orthorhombic intermetallic CaLaRhGa (space group Amm2); r²SCAN; principal component of the electric field gradient at the calcium site 1.39 ×10²¹ V/m²; asymmetry parameter of the electric field gradient at Ca 0.05; Ca quadrupolar coupling constant CQ (absolute value) 1.37 MHz; Ca NQR frequency ν_NQR (highest line) 0.293 MHz; principal component of the electric field gradient at the lanthanum site 7.91 ×10²¹ V/m²; asymmetry parameter of the electric field gradient at La 0.13
orthorhombic intermetallic TaW2 (space group Fmmm); r²SCAN; CIE L* 79; CIE a* 2; b* coordinate in CIELAB colour space 3; C* (CIELAB color) 4
orthorhombic BaMgAs2 (barium magnesium arsenide) (space group Fmm2); r2SCAN+rVV10; mean net atomic charge of Ba from Bader analysis 1.33 e; mean net atomic charge of Mg from Bader analysis 1.58 e; mean net atomic charge of As from Bader analysis -1.45 e
monoclinic intermetallic YMg3Rh (space group P21/m); r²SCAN; mean net atomic charge of Y from Bader analysis 1.50 e; mean net atomic charge of Mg from Bader analysis 0.74 e; mean net atomic charge of Rh from Bader analysis -3.72 e
orthorhombic intermetallic BaMgPdGa2 (space group Imm2); r²SCAN; mean net atomic charge of Ba from Bader analysis 1.21 e; mean net atomic charge of Mg from Bader analysis 1.44 e; mean net atomic charge of Pd from Bader analysis -1.36 e; mean net atomic charge of Ga from Bader analysis -0.65 e
triclinic BaAg2SnTeS3 (space group P1); r2SCAN+rVV10; K0 32 GPa
monoclinic Ag2SnSbTe4 (space group P2/m); r2SCAN+rVV10; total DOS at the Fermi energy calculated with SOC 0.23 per eV per atom
tetragonal intermetallic Sr5Al2Bi (space group I4/mcm); r²SCAN; average volume per atom 37 A^3/atom